Simulation summary

the gas-phase dissociative electron attachment e⁻ + NiCpF → NiF⁻ + Cp was studied in PBE0-D3(BJ)//ωB97X-D3(BJ) (remark: not checked against measurements; a ground state's spin is unsure), where its thermochemical threshold energy at 0 K equals 2.19 eV. Within r2SCAN-D4//ωB97X-D3(BJ), gas-phase negative ion formation via e⁻ + SiH2(SH) → SiH(SH)⁻ + H (remark: not checked against measurements) is found to have a thermochemical threshold energy at 0 K of 1.48 eV.